formula & symmetry & case & method & remark & result \\
\hline
Al-doped monoclinic HfO$_2$ (P21/c) with Al on 6.25% of cation sites and charge-compensating vacancies on 1.56% of O sites & - & clamped to the polar phase's (111) plane at +1% biaxial strain, in its own lowest orientation, one quasi-random Hf30Al2O63 cell & HSE06 on r2SCAN+rVV10 geometries & not checked against measurements; the monoclinic phase is strongly distorted & computed band gap (counting any defect levels) 5.8 eV \\
bixbyite In$_2$O$_3$ & Ia-3 & Si–O complex (Si$_{\mathrm{In}}$–O$_{\mathrm{i}}$), charge +2, spin 1/2, on the In site with 6 O at a mean 2.19 Å, about C1 symmetry, nucleus: O with 1 O at 1.32 Å and 1 Si at 1.87 Å, part of the defect and with the most spin & hybrid DFT (HSE06) & the sign means little, as η is near 1 & e²qQ/h for ¹⁷O -13.6 MHz; asymmetry parameter η 0.95 \\
gas-phase dissociative ionization e⁻ + InH(NMe2)2 → InH(NMe2)⁺ + NMe2 + 2 e⁻ & - & - & PBE0-D3(BJ)//ωB97X-D3(BJ) & not checked against measurements & thermochemical onset at 0 K 8.81 eV \\
gaseous BH3(SMe2) & - & name: (dimethyl sulfide)trihydridoboron & r2SCAN-D4//ωB97X-D3(BJ) & not checked against measurements & VIE 9.78 eV; adiabatic ionization energy 8.88 eV \\
Mg:Hf$_{0.5}$Zr$_{0.5}$O$_2$ in the antipolar Pbca phase, 3.12 cation% Mg, with compensating V_O on 1.56% of O sites & - & clamped to the polar phase's (111) plane at +1% biaxial strain, in its own lowest orientation, one quasi-random Zr16Hf15MgO63 cell & r2SCAN+rVV10 & - & cell volume normalized per cation site 33.82 Å^3; average in-plane normal stress, (σ$_1$ + σ$_2$)/2, tension positive 5.1 GPa \\
the reaction Mo(CH3NCH2)* → Mo* + CH3NCH2* on Mo(110) & - & - & harmonic transition-state theory on r2SCAN+rVV10//rev-vdW-DF2 & the same calculation in rev-vdW-DF2 missed its lab check on barriers & log10 k$_{fwd}$ (s⁻¹) at 200 °C 7.8; log10 k$_{fwd}$ (s⁻¹) at 300 °C 8.7; log10 k$_{fwd}$ (s⁻¹) at 400 °C 9.4; lg(k$_{rev}$/s⁻¹) at 300 °C, site-normalised, unit coverages 6.6 \\
amorphous In-Ga-Zn oxide (In:Ga:Zn = 1:1:2) & - & O atom (neighbours Ga at 1.86 Å (which has 4 O), Zn at 1.93 Å (4 O), In at 2.08 Å (4 O); 2.6 Å from the defect) at interstitial H (charge -1; as H on metal; nearest metals Zn at 1.7 Å, In at 1.9 Å, Ga at 2.9 Å, Zn at 3.4 Å and Zn at 3.5 Å) & r2SCAN ΔSCF & not checked against measurements; a learned potential made the glass; usually not the lowest form at this charge; without the cell's charged background, about 0.2 eV higher per unit of positive charge & E$_B$(O 1s) − ⟨E$_B$(O 1s, defect-free film)⟩ -0.02 eV \\
PtCd & P4/mmm & averaged over orientations, single crystal with fully diffuse surfaces & r2SCAN + a Boltzmann size-effect model & not checked against measurements; its bulk resistivity comes from a calculation that missed its lab check & line resistivity at 295 K (5 nm CD, aspect ratio 1) 25.9 μΩ-cm; line resistivity at 295 K (10 nm CD, aspect ratio 1) 15.1 μΩ-cm; line resistivity at 295 K (20 nm CD, aspect ratio 1) 9.49 μΩ-cm; line resistivity at 295 K (50 nm CD, aspect ratio 1) 6.04 μΩ-cm \\
a free-standing (001) film of 8 cation layers cut from tetragonal (P42/nmc) ZrO2 & - & indexed on a 3.6 × 3.6 × 5.2 Å cell, in-plane lattice relaxed, with areas as cut, bare & LDA on r2SCAN+rVV10 geometries & not checked against measurements & bulk energy difference ΔE, parent phase minus monoclinic (P21/c) phase 54.7 meV per cation \\
dimerized Si(100)-(2×1) surface saturated with one H atom per dimer atom & - & reaction Si-H* + HfCp2Cl2 → Si-Cl* + HfH(C5H5)2Cl (HfCp2Cl2 = dichlorobis(cyclopentadienyl)hafnium), 1.18 nm² cell & HSE06-D3(BJ)//r2SCAN+rVV10 & not checked against measurements & ΔE, separated reactants → adsorbed products 0.10 eV; ΔE$_{rxn}$ (separated reactants → separated products) 0.72 eV; energy cost of desorbing the volatile by-product 0.62 eV \\
amorphous In-Ga mixed oxide with a molar In-to-Ga ratio of 1:5 & - & O atom (bonded to 1 In and 2 Ga; 2.81 Å from the defect) at an O vacancy holding one H (charge +1; as H on metal; the missing O was bonded to 3 Ga; nearest metals Ga at 1.9 Å, Ga at 2.1 Å, Ga at 2.3 Å, In at 3.0 Å and Ga at 3.4 Å) & LAK on r2SCAN geometries & such values missed their lab check; a learned potential made the glass; the sign means little, as η is near 1 & C_Q (e²qQ/h) of ¹⁷O -5.02 MHz \\
outward diffusion of N at the Ni/Si-terminated NiSi(111) surface & - & axes b < a < c, the most weakly bound atom of an adsorbed layer of 5.2 N atoms/nm² (4 per cell), with the others left on the surface, from its most stable site 2.15 to 4.3 Å deep to that up to 2.15 Å deep & rev-vdW-DF2 & not checked against measurements; the layer reconstructs the surface, and other reconstructions may be lower & overall classical barrier height (ZPE excluded) 0.84 eV; ZPE correction to the activation energy -0.02 eV; pre-exp. factor (300 °C) 6.6e+12 s⁻¹ \\
Br-transfer step from adsorbed SiBr$_3$ to the W(110) surface, SiBr$_3$* → SiBr$_2$* + Br* & - & - & r2SCAN+rVV10//rev-vdW-DF2 & the same calculation in rev-vdW-DF2 missed its lab check; a reactant or product has no intact minimum; further bonds break past the saddle & activation energy (E$_a$) relative to the adsorbed reactant state 0.00 eV \\
one B atom on free-standing monolayer h-BN with a divacancy & - & at the transition state for passing through & r2SCAN+rVV10 & changing places with one of the sheet's atoms may be far easier & total spin magnetic moment 1 Bohr magnetons \\
AlN with dual cation substitution by Zn (8.33%) and Si (8.33%) in the layered-hexagonal (h-BN-type) phase, layers held planar & - & clamped to the wurtzite phase's (0001) plane at -3% biaxial strain, one quasi-random Al40Zn4Si4N48 cell & r2SCAN+rVV10 & - & effective coordination number of nitrogen 3.2; mean bond length around N 1.764 Å \\
non-crystalline In–Ga–Zn oxide with [In]:[Ga]:[Zn] = 2:1:1 & - & Ga atom (neighbours O at 1.84, 1.86 and 1.92 Å; nearest metal In at 3.00 Å; 1.65 Å from the defect) with the most spin in its sphere at an O vacancy (charge +1; the missing O was bonded to 1 In, 1 Ga and 1 Zn; nearest metals Ga at 1.6 Å, In at 2.3 Å, Zn at 2.6 Å, Ga at 3.4 Å and Zn at 3.5 Å) & LAK on r2SCAN geometries & a learned potential made the glass; this form is never the stable one in HSE06 & s-orbital spin population in the atom's PAW sphere 0.099 electrons; p-projected spin density integrated over the atomic PAW sphere 0.111 electrons; net spin of d character in the atom's projector augmented-wave sphere 0.002 electrons \\
reaction N2* → 2 N* on Si/Ti-terminated C54-TiSi2(131) (axes a < b < c) & - & - & harmonic transition-state theory on rev-vdW-DF2 & this method missed its lab check on barriers & log10 k$_{fwd}$ (s⁻¹) at 200 °C 6.5; log10 k$_{fwd}$ (s⁻¹) at 300 °C 7.6; log10 k$_{fwd}$ (s⁻¹) at 400 °C 8.4; lg(k$_{rev}$/s⁻¹) at 300 °C, site-normalised, unit coverages -13.2; log10 of the reaction probability per incident gas molecule at 300 °C -1.8 \\
complexation equilibrium [Cd(H$_2$O)$_7$]²⁺ + HO$_2$⁻ ⇌ [Cd(HO$_2$)(H$_2$O)$_5$]⁺ + 2 H$_2$O in water & - & ligand, in any protonation state: peroxide & PBE0-D3(BJ)/SMD//B3LYP-D4 with no outer waters & the same calculation in ωB97M-V/SMD missed its lab check; the method's mean absolute error on like measurements is 8.8 log units; a structure keeps a stray imaginary mode & log₁₀ K$_{bind}$ (25 °C) 11.1 \\
gaseous In(OtBu) & - & name: (tert-butoxo)indium & ωB97M-V//ωB97X-D3(BJ) & not checked against measurements & adiabatic ionization energy 8.14 eV \\
beta-Ga$_2$O$_3$ & C2/m & vacancy on the Ga sublattice, octahedral Ga site, charge -3, no free-carrier scattering, 1e20 defects/cm³, averaged over directions & HSE06 (partly with r2SCAN force constants) + T-matrix and Boltzmann transport & the same calculation in r2SCAN missed its lab check on dopants that give free carriers; the defect's scattering is probably a little low; a lower structure may have been missed; this charge state may not be the stable one & k$_L$ (T = 300 K, boundary scattering length 20 nm) 4.58 W m-1 K-1; k$_L$ (T = 300 K, boundary scattering length 100 nm) 6.84 W m-1 K-1; k$_L$ (T = 300 K, boundary scattering length 1000 nm) 10.1 W m-1 K-1 \\
the gas-phase dissociative ionization e⁻ + SnMe3(NEt2) → SnMe3⁺ + NEt2 + 2 e⁻ & - & - & B2GP-PLYP-D3(BJ)//ωB97X-D3(BJ) & not checked against measurements & thermochemical onset at 0 K 9.04 eV \\
calcium–lutetium neutral-atom pair in isolation & - & lowest electronic state found, positive if the Lu end is positive & scalar-relativistic r2SCAN & - & electric dipole moment μ(r = 1.3 Å) -0.77 D; electric dipole moment μ(r = 1.4 Å) -1.08 D; electric dipole moment μ(r = 1.5 Å) -1.39 D; electric dipole moment μ(r = 1.6 Å) -1.64 D; electric dipole moment μ(r = 1.8 Å) -2.19 D; electric dipole moment μ(r = 2 Å) -6.03 D \\
monoclinic (P21/c) ZrO2 with Gd on 3.12% of the cation sites and Ta on 3.12% of the cation sites & - & stress-free, one quasi-random Zr30GdTaO64 cell & DFT (PBEsol) & not checked against measurements & pseudocubic short-axis length 5.133 Å; intermediate pseudo-cubic cell parameter 5.217 Å; longest pseudocubic axis 5.298 Å \\
gas-phase reaction e + TiS → Ti⁺ + S + 2e & - & - & ωB97M-V//ωB97X-D3(BJ) & not checked against measurements; unsure, as CCSD(T) disagrees & thermochemical onset at 0 K 10.97 eV \\
SiI3N(C(CH3)(NCH3))(CH3) adsorbed on Ru/Si-terminated CsCl-type RuSi(110) & - & - & rev-vdW-DF2 & this method missed its lab check; a lower, chelated state may have been missed & adsorption energy ΔE$_{ads}$ (exothermic negative) -1.16 eV; formation energy referenced to gas-phase CH$_4$, NH$_3$, SiH$_4$, HI and H$_2$ 0.66 eV \\
Ir(111) with adsorbed cyclo-CCH(O)CH$_2$CH$_2$CCHCH$_2$CH & - & - & rev-vdW-DF2 & - & closest O(ads)–Ir(surf) contact 1.98 Å; closest C(ads)–Ir(surf) contact 2.09 Å; intramolecular O–C bond length of the adsorbed species 1.42 Å; r$_{max}$(C–C), adsorbate-internal bonds 1.54 Å \\
amorphous InGaZnO$_4$ generated with a cooling rate of 3 K/ps & - & In atom (bonded to 5 O at 2.07 to 2.26 Å), defect-free, quenched sample 8 & LAK on r2SCAN geometries & such values missed their lab check, which had only other elements; a learned potential made the glass; the sign means little, as η is near 1 & ¹¹⁵In NQCC (C_Q) 148 MHz \\
elementary step COOH* + * → CO$_2$* + H* on tetragonal MoSi$_2$(112) with Si termination & - & - & r2SCAN+rVV10//rev-vdW-DF2 & the same calculation in rev-vdW-DF2 missed its lab check & activation energy (E$_a$) relative to the adsorbed reactant state 0.22 eV \\
otherwise H-covered Si(001)-2×1, with one C atom in the nearest like top site that isn't bonded to the site & - & reaction Cl* + H* → HCl(g) (recombinative desorption) at neighbouring atoms of two dimers in one row (Si-Cl and Si-H), 2.36 nm² cell & transition-state theory on RPBE//r2SCAN+rVV10 & r2SCAN+rVV10 missed its lab check on barriers; a lower path may exist; the products lie above the transition state & base-10 logarithm of the barrier-crossing rate constant in s⁻¹ at 400 °C -6.1; base-10 logarithm of the barrier-crossing rate constant in s⁻¹ at 600 °C -1.5; base-10 logarithm of the barrier-crossing rate constant in s⁻¹ at 800 °C 1.4; base-10 logarithm of the barrier-crossing rate constant in s⁻¹ at 1000 °C 3.4 \\
L12 Al$_3$Sc & Pm-3m & substitutional Li impurity at the Al site (Li$_{\mathrm{Al}}$) & RPBE & not checked against measurements & P$_{min}$, lowest principal value of the elastic dipole tensor P$_{ij}$ (P > 0 for expansion) 0.7 eV; second-largest principal component of the elastic dipole tensor (positive if the defect expands the lattice) 0.7 eV; highest principal component of the elastic dipole tensor, P$_{max}$ (positive for expansion of the host) 1.5 eV \\
pair of W(110) electrodes separated by amorphous HfO$_2$ & - & O atom (bonded to 4 Hf at 2.18 to 2.25 Å; 4.1 Å into the amorphous HfO2 from the electrode's outer plane) in a stack & r2SCAN ΔSCF & atoms' shifts narrowly missed their lab check; one small model of the interface; the stack has a lower, rebuilt form; the shift's zero is unsure by a few tenths of an eV & E$_B$ − ⟨E$_B$⟩ for O 1s (average taken in amorphous HfO$_2$, 3–5.5 Å from the metal) 0.16 eV \\
pseudomorphic Nb on Ir(100) & - & - & r2SCAN+rVV10 & this method missed its lab check on wetting & ΔE per atom for adding monolayer 1 from unstrained bulk metal (< 0 for wetting) -0.64 eV; per-atom energy of added monolayer 2 with the unstrained bulk metal as zero -0.14 eV; per-atom energy of added monolayer 3 with the unstrained bulk metal as zero 0.19 eV; change in surface free energy from the first ML at 0 K, with the metal chemical potential set to the bulk metal -1.40 J/m2; E$_b$(1 ML) = (E$_{slab}$ + N E$_{atom}$ − E$_{ML}$/slab)/N 7.40 eV; ΔE$_{bury}$ per atom (first ML beneath one substrate layer) -0.73 eV \\